Al2SSe2 [C2/m, no. 12] | HSE06+D3(BJ) | calculated min. direct gap 2.926 eV
ottemannite (Sn2S3) [Pnma] | PBEsol0 | calculated min. direct gap 2.064 eV